First-principles data

Task: estimate the ωB97M-V//ωB97X-D3(BJ) result for the gas-phase ion-pair formation e⁻ + Cr(CO)4(PMe3) → Cr(CO)3(PMe3)⁻ + CO⁺ + e⁻ (remark: not checked against measurements; a ground state's spin is unsure).
Answer: thermodynamic threshold energy at 0 K 15.02 eV

Task: estimate the PBEsol on r²SCAN geometries result for an osmium-on-aluminum substitution in Al1 N1 Ti2 in P6₃/mmc (remark: not checked against measurements).
Answer: Os impurity formation energy, referenced to bulk Os and bulk Al 0.84 eV

Q: What does RPBE//r²SCAN+rVV10 give for the reaction GaCl3(g) + NH2* → NH(GaCl2)* + HCl(g) (exchange with a surface group; the two bonds swap partners) at a surface Al atom on otherwise H-covered AlN(0001) (H on three top atoms in four, a neighbouring Al bears H, 1.00 nm² cell) (remark: not checked against measurements; the surface rearranged as it relaxed)?
A: The net reaction energy including product desorption, from separated reactants to separated products is 0.12 eV.

Q: What does DFT (r2SCAN) give for an O atom (bonded to 2 Ga and 1 Zn; to 2 Ga and 2 Zn without the defect; 3.10 Å from the defect) at an O vacancy (charge +2; the missing O was bonded to 2 Ga and 1 Zn; nearest metals Ga at 2.0 Å, Ga at 2.1 Å, Zn at 2.5 Å, Ga at 3.6 Å and Zn at 3.7 Å) in amorphous Ga-Zn oxide (Ga:Zn = 5:1) (remark: such values missed their lab check; a learned potential made the glass)?
A: The NQCC C_Q for ¹⁷O is 4.44 MHz and the EFG tensor asymmetry is 0.85.

Q: What does DFT (r2SCAN) give for an iridium-on-indium substitution in Al7 In1 N8 in Cm (chemically ordered alloy) (remark: the spin is unsure)?
A: The no. of unpaired electrons for defect charge +2 is 0.0, the no. of unpaired electrons for defect charge +1 is 1, the no. of unpaired electrons for defect charge 0 is 2, the no. of unpaired electrons for defect charge -1 is 3, the no. of unpaired electrons for defect charge -2 is 2 and the Ir local moment for q = +1 (PAW sphere) is 0.54 μ_B.

Q: What does HSE06 ΔSCF on r²SCAN+rVV10 geometries give for a C atom (in C2H5; bonded to 3 H and C) of reacted ZnEt2 (split into C2H5Zn (on Ge and O) and C2H5 (on Si)) on Si₀.₅Ge₀.₅(100) slab with one Si-bound OH and one Ge-bound H per dimer, alternating between the two sides of the row (coverage 0.82 × 10¹⁴ cm⁻²) (remark: its lab check passed, but had no case like this; one random arrangement of the alloy; other products may be lower)?
A: The binding energy Eb of the carbon 1s level with respect to the vacuum level of the surface without adsorbates (calibrated to one measured line) is 289.09 eV.

Q: What does DFT (r2SCAN) give for a Ga atom (bonded to 5 O; 2.45 Å from the defect) at interstitial H (charge +1; as a hydroxyl; nearest metals Ga at 2.4 Å, Ga at 2.4 Å, Ga at 2.5 Å, Ga at 2.5 Å and Ga at 2.6 Å) in amorphous Ga2O3 (remark: such values missed their lab check; a learned potential made the glass; the sign means little, as η is near 1)?
A: The ⁷¹Ga quadrupolar coupling constant C_Q is 28.8 MHz and the EFG tensor asymmetry is 0.93.

Task: estimate the DFT (r2SCAN) result for a V_As–O complex near the interface of Al₂O₃ with Ga-terminated GaAs(001) (1.7 Å inside GaAs from interface 1, the cation-terminated top GaAs (001) surface capped by Al₂O₃) (remark: one site in one model; includes a wider rearrangement of the stack; not checked against measurements).
Answer: binding energy of O relative to a free O atom (positive if bound), charge state -1 before and after binding 5.90 eV

Q: What does HISS give for a-ZrO₂/a-Al₂O₃ interface with a nearby oxygen vacancy (distance to interface 1 = 0.1 Å, in a-Al₂O₃, nearest neighbors 2 × Al, 1 × Zr) (remark: one site in one model; includes a wider rearrangement of the stack; not converged with the cell's size; a lower structure may be missing; the same calculation in HSE06 missed its lab check)?
A: The (+2/0) charge transition level above the a-ZrO₂ VBM is 4.74 eV.

Task: estimate the RPBE on rescaled r²SCAN geometries result for a free-standing 0.79 nm diameter [10-10] nanowire of Al3 Ir1 in P6₃/mmc (24 atoms per unit cell, composition Al₁₈Ir₆) (remark: this method missed its lab check on elements' work functions).
Answer: Φ 4.30 eV

Task: estimate the PBEsol on rescaled r²SCAN geometries result for a free-standing 1.13 nm thick (112) film of niobium monoarsenide (NbAs) in I4₁md (thickness: 10 atomic layers, termination: asymmetric (Nb on top), adsorbate: F (ordered, top side only), coverage: 3.2 atoms/nm²) (remark: this method missed its lab check on elements' work functions).
Answer: work function Φ averaged over both faces 4.43 eV

Q: What does rev-vdW-DF2//r²SCAN+rVV10 give for the ligand transfer F* + BCl3 → Cl* + BFCl2, which hands Cl to a top Mg atom (originally bonded to 5 F; already with 1 Cl in place of as many F) on MgF₂(110) (surface unit cell of 1.58 nm²) (remark: r2SCAN+rVV10 missed its lab check on barriers; a lower path may exist; the product has a lower form)?
A: The maximum energy climb along the path through desorption, from any state to a later one is 1.31 eV.

Q: What does binary-encounter-Bethe (BEB) theory on G0W0 levels//ωB97X-D3(BJ) give for gaseous Sn(vinyl)4 (name: tetravinyltin) (remark: this method missed its lab check)?
A: The peak value of the total electron ionisation cross-section Q_ion is 25.5 Å².

Q: What does PBEsol on HSE06 geometries give for a complex of a tin-on-silicon substitution and a copper interstitial defect in low quartz (silicon(IV) oxide) (charge 0, spin 1/2, about C1 symmetry, nucleus: Sn with 4 O at 1.96 to 2.11 Å, part of the defect and with the most spin) (remark: this charge is never the stable one)?
A: The net spin within the atom's Voronoi cell is 0.406 electrons.

Task: estimate the harmonic transition-state theory on RPBE//rev-vdW-DF2 result for the reaction SiH2Cl2* → SiH2Cl* + Cl* on Ni/Si-terminated NiSi(111) precovered with 6.9 Cl per nm² (1.16 nm² cell) (remark: the layer rearranges into a higher form than its reference, and a lower one may exist).
Answer: log10 of the reverse rate coefficient in s⁻¹ per surface site at 300 °C, for unit coverages of the reacting species 1.2

Task: estimate the r²SCAN on HSE06 geometries result for a complex of a fluorine-on-oxygen substitution and a zirconium-on-hafnium substitution in monoclinic hafnium(IV) oxide in P2₁/c (charge 0, spin 1/2, on the O site with 3 Hf at a mean 2.08 Å, about C1 symmetry, nucleus: Hf with 7 O at 2.06 to 2.24 Å, 3.36 Å from the atom with the most spin).
Answer: net spin within the atom's Voronoi cell 0.069 electrons

Task: estimate the r²SCAN+rVV10//rev-vdW-DF2 result for the elementary step CHOH* → HCO* + H* on the Al/Cu-terminated θ-CuAl₂(101) surface (remark: not checked against measurements; the surface itself rearranges).
Answer: ΔrE for separately adsorbed species -0.75 eV

Task: estimate the rev-vdW-DF2 result for the reaction MoH2Cp2* → MoH2(cyclo[CCHCHCHCH])(Cp)* + H* on Mo(321) (remark: this method missed its lab check; an adsorbate's ring lies on the surface, and has nearly left its metal; it probably has a faster way to split).
Answer: transition-state energy relative to the adsorbed reactant 0.39 eV

Q: What does DFT (r2SCAN) give for B on Mg's site next to Sc on Mg's site in MgO in Fm-3m (charge +1, Cs symmetry, local vibrational mode: the highest of 3) (remark: its lab check passed, but had no case like this)?
A: The harmonic vibrational wavenumber is 780 1/cm and the harmonic wavenumber ν̃ after ¹¹B → ¹⁰B isotope substitution of the defect boron atom is 806 1/cm.

Task: estimate the HSE06 (partly with r²SCAN force constants) + T-matrix and Boltzmann transport result for a lead-on-indium substitution in indium monoarsenide (InAs) (charge state +1, free-carrier scattering neglected, defect concentration 1 × 10²⁰ cm⁻³) (remark: the same calculation in r2SCAN missed its lab check on dopants that give free carriers; the defect's scattering is probably a little low).
Answer: mean defect-induced phonon scattering rate at 0.5 THz 0.042 ns⁻¹, mean defect-induced phonon scattering rate at 1 THz 1.5 ns⁻¹, mean defect-induced phonon scattering rate at 1.5 THz 33 ns⁻¹ and mean defect-induced phonon scattering rate at 2 THz 17 ns⁻¹

Task: estimate the ωB97M-V/C-PCM//B3LYP-D4 with no outer waters and a literature proton hydration energy result for the acid ionization [TaO(C₂HO₄)(C₂O₄)(H₂O)₂](aq) ⇌ H⁺(aq) + [Ta(C₂O₄)₂(OH)₂(H₂O)]⁻(aq) (ligand, in any protonation state: oxalate) (remark: the same calculation in ωB97M-V/SMD missed its lab check).
Answer: pK_a at 25 °C -13.3

Task: estimate the hybrid DFT (HSE06) result for a complex of an arsenic-on-silicon substitution and a scandium-on-silicon substitution in 4H-carborundum (4H polytype, charge +1, spin 1/2, on the hexagonal site of Si and the quasi-cubic site of Si, about Cs symmetry, nucleus: C with 3 Si at 1.86 to 1.88 Å and 1 Sc at 2.16 Å, with the most spin).
Answer: isotropic HFCC for ¹³C 63.0 MHz, anisotropic ¹³C HFC A_aniso (A∥ = A_iso + 2A_aniso) 54.7 MHz, net spin within the atom's Voronoi cell 0.578 electrons, local s-channel spin population (PAW-sphere projection) 0.019 electrons and integrated p spin density inside the atomic PAW sphere 0.309 electrons

Task: estimate the TASK on r²SCAN geometries result for 4H-SiC:Se (P63mc, [Se] = 1.3×10²¹ cm⁻³, 2.78% of C sites) (ordered neutral dopant array, h-type site with 4 silicon neighbours, undoped r2SCAN cell, mirror (m) site symmetry, no spin-orbit coupling) (remark: not checked against measurements; another form is close in energy, and other methods may prefer it; one dopant per cell can't show mixed charge states).
Answer: number of delocalized host-band carriers per dopant atom 0.00

Task: estimate the rev-vdW-DF2 result for MoF on Si-terminated Mo₃Si(110) with 14.8 preadsorbed Si atoms per nm² (1.35 nm² surface supercell) (remark: the surface itself rearranges; the layer has a lower arrangement that the search missed).
Answer: net Bader charge of the adsorbate 0.01 e, ΔΦ_ads 0.29 eV and highest harmonic vibrational frequency of the adsorbate 594 1/cm

Q: What does TASK on r²SCAN geometries give for InAlP2 (P-4m2) with Ge on 6.25% of the P sites (1.4×10²¹ cm⁻³) (ordered alloy, periodic array of neutral dopants, at the undoped r2SCAN lattice, no spin-orbit coupling) (remark: not checked against measurements; the band edge that is followed isn't the host's outermost in this method)?
A: The theoretical undoped host band gap is 2.575 eV.

Q: What does optB88-vdW//rev-vdW-DF2 give for Ir(CH2CHCHCH2)Cp adsorbed on Ir(111) precovered with 5.6 NH per nm² (1.61 nm² surface supercell) (remark: the same calculation in rev-vdW-DF2 missed its lab check on clean surfaces; the layer has a lower arrangement that the search missed; the search may have missed a lower arrangement of the layer; it binds differently on the clean surface)?
A: The coverage-induced change in adsorption energy from the clean surface (positive if weaker) is 0.01 eV.

Q: What does PBEsol on rescaled r²SCAN geometries give for an additional He atom in a-TaN (in one cell, at the most stable site, with nearby atoms N 2.16, N 2.30, N 2.33, N 2.41, Ta 2.49, Ta 2.65, Ta 2.97, Ta 3.01, Ta 3.06, Ta 3.09 Å away, without zero-point energy) (remark: not checked against measurements; a learned potential made the glass)?
A: The insertion energy at the most favourable site per atom, with respect to He gas is 0.87 eV.

Task: estimate the optB88-vdW//rev-vdW-DF2 result for an adlayer of Cp on Al/Cu-terminated η2-CuAl(001) (axes b < c < a) (1.48 nm² cell) (remark: not checked against measurements).
Answer: mean energy of formation per adsorbate from CH₄(g) and H₂(g) at 0.7 per nm² 4.69 eV, mean energy of formation per adsorbate from CH₄(g) and H₂(g) at 1.4 per nm² 4.75 eV, mean energy of formation per adsorbate from CH₄(g) and H₂(g) at 2.0 per nm² 4.76 eV, mean energy of formation per adsorbate from CH₄(g) and H₂(g) at 2.7 per nm² 4.78 eV, mean energy of formation per adsorbate from CH₄(g) and H₂(g) at 3.4 per nm² 5.03 eV and mean energy of formation per adsorbate from CH₄(g) and H₂(g) at 4.1 per nm² 5.16 eV

Task: estimate the optB88-vdW on rev-vdW-DF2 geometries result for an ordered monolayer of the phosphonic acid C8H19O3P (R-PO(OH)2 → RPO3H* + ½ H2, R = octyl) on bare Al(111) (4.15 molecules per nm², 2 per cell) (remark: not checked against measurements; noisy by about 0.05 eV).
Answer: work function Φ of the uncoated substrate 4.21 eV

Q: What does r²SCAN with semicore states give for an In atom (bonded to 6 O at 2.14 to 2.26 Å) in In-Zn-O in the amorphous phase (In:Zn at. ratio 1:1) (quenched, defect-free, sample ID 5) (remark: such values missed their lab check, which had only other elements; a learned potential made the glass)?
A: The QCC C_Q for In-115 is -86 MHz.

Q: What does DLPNO-CCSD(T)/CBS//B3LYP-D4 plus ωB97M-V/SMD solvation give for the formation of H₂SO₄ and Ge(OH)₂(GeH₃)(OGeH₃) from S(O)₂(OH)(OOH) and Ge(OH)₂(GeH₃)₂ in aqueous solution (undissociated solutes at 1 mol L⁻¹ in pure water, no explicit solvent molecules) (remark: checked against only a few measurements)?
A: The reaction free energy at 25 °C is -405.6 kJ/mol.

Task: estimate the rev-vdW-DF2//r²SCAN+rVV10 result for the removal of one surface atom as GeH3(g) on Ge(110), with one H on each top Ge atom, after adsorbing 1.5 HCl per nm² (1.36 nm² cell) (remark: not checked against measurements; a rebuilt layer, which a real surface needn't reach; an upper bound).
Answer: removal energy at the easiest site found, with any ligands taken from the surface 2.69 eV